Computed values

| Compound | System | Functional | Remark | E_seg relative to a substitutional site in bulk NiSi (negative if bound) [eV] |
|---|---|---|---|---|
| Cl on the Ni site at the (111) twin boundary in MnP-type NiSi | substituting for Ni 1.1 Å from the boundary plane, one solute atom per 1.14 nm² | DFT (r2SCAN) | not checked against measurements | -1.75 |